formula	symmetry	case	theory	remark	result
Hf4C2SbTe	P-6m2	-	rMGGAC	-	calculated electronic band gap 0.00 eV
TlSrSCl	R3m	-	PET-OMat-S (machine-learned potential)	-	C44 4.77 GPa; Hill-averaged Poisson ratio 0.267; longitudinal sound speed in the polycrystalline material 2.352 km/s; v$_{t}$ (polycrystal) 1.325 km/s; θ$_{D}$^el 137.6 K
AuCNS	R3m	-	rev-vdW-DF2	-	formation energy per atom 0.45 eV atom⁻¹
NbGa	P2$_{1}$/m	-	LDA	-	mean atomic volume 15.8 Å^3/atom
La$_{3}$EuPo$_{4}$	Pm-3m	-	r2SCAN	doubtful	alloy formation enthalpy from the Fm-3m parent compounds EuPo and LaPo 13.73 meV/atom
Li4RaSb2	R-3m	-1% biaxial strain in the (0001) plane	r2SCAN	-	mean atomic volume 25.4 Å^3/atom
GaAlWO6	P-31c	in the unit cell of InAlWO6	r2SCAN	without LO-TO splitting	top zone-centre optical mode 766 cm⁻¹
Bi$_{2}$Ge$_{2}$O$_{7}$	C2/m	at 12 GPa	DSH	-	calculated minimum direct band gap 4.163 eV